Calculated properties

compound; symmetry; case; functional; remark; axial hyperfine parameter b of ⁹¹Zr (defined by A∥ = a + 2b) [MHz]
monoclinic ZrO2; P21/c; vacancy of O, charge +1, spin 1/2, on the O site with 3 Zr at a mean 2.09 Å, about C1 symmetry, nucleus: Zr with 6 O at 2.04 to 2.26 Å, with the most spin; PBEsol on HSE06 geometries; "hardly checked against measurements for such a metal; the orbital term is left out, and may be large; the isotropic part lacks core polarization"; -13.3